Computed values

compound; space group; case; functional; remark; result
hexagonal Hf3Zr3PtSb2; P-62m; +1% biaxial strain in the (0001) plane; optB88-vdW; -; electronic density of states near the Fermi level (within about 0.2 eV) 0.616 states/eV per atom
orthorhombic Ti2VSi3; Amm2; +0.5% biaxial strain in the (010) plane; AM05; -; "electronic density of states near the Fermi level (within about 0.2 eV) 0.645 states/eV per atom; strain energy per atom 0.475 meV/atom; mean in-plane normal stress in the tension-positive convention 1.148 GPa"
monoclinic Ti2W5; C2/m; +1.6% uniaxial strain along [010], other dimensions held; r²SCAN; -; "electronic density of states near the Fermi level (within about 0.2 eV) 0.786 states/eV per atom; strain energy per atom 4.711 meV/atom; longitudinal stress in uniaxial tension (+) or compression (−) 6.269 GPa"
monoclinic Au4BSi; C2/m; on the lattice of Pt4BSi; r²SCAN; -; electronic density of states near the Fermi level (within about 0.2 eV) 0.326 states/eV per atom
Ca4Ag3Ge; R-3m; at 4.5 GPa; MS0; -; electronic density of states near the Fermi level (within about 0.2 eV) 0.399 states/eV per atom
trigonal Pt2ZnGe2; P-3m1; at 8 GPa; mTASK; -; electronic density of states near the Fermi level (within about 0.2 eV) 0.340 states/eV per atom
orthorhombic Mn4Fe3Pt; Fmmm; on the lattice of Mn4Fe3Ni; r²SCAN; -; "electronic density of states near the Fermi level (within about 0.2 eV) 0.653 states/eV per atom; spin polarization P close to the Fermi level 54.18 %; maximum atom-resolved spin moment 2.947 μ_B"
monoclinic HfVSe2Te2; Cm; -; rVV10; doubtful; electronic density of states near the Fermi level (within about 0.2 eV) 0.499 states/eV per atom
tetragonal HfCr4Al3; P4/mmm; -; HSE; doubtful: it relaxed to a cell whose proportions differ from the given one's by over 8%; "electronic density of states near the Fermi level (within about 0.2 eV) 0.281 states/eV per atom; spin polarization P close to the Fermi level -51.17 %; maximum atom-resolved spin moment 3.434 μ_B"
tetragonal AuCd4; I4/mmm; -; HSE; doubtful: it relaxed to a cell whose proportions differ from the given one's by over 8%; electronic density of states near the Fermi level (within about 0.2 eV) 0.288 states/eV per atom
trigonal HfVS3Te; P3m1; -; DFT-LDA; -; "electronic density of states near the Fermi level (within about 0.2 eV) 0.458 states/eV per atom; spin polarization P close to the Fermi level 61.55 %; maximum atom-resolved spin moment 1.055 μ_B"
tetragonal YSc2ZnN; P4/mmm; -; HISS; -; "electronic density of states near the Fermi level (within about 0.2 eV) 0.224 states/eV per atom; GH 84.64 GPa; aggregate Young's modulus Y (VRH) 201.2 GPa; single-crystal elastic constant C11 203.8 GPa; single-crystal elastic constant C12 78.02 GPa; single-crystal elastic constant C13 42.93 GPa"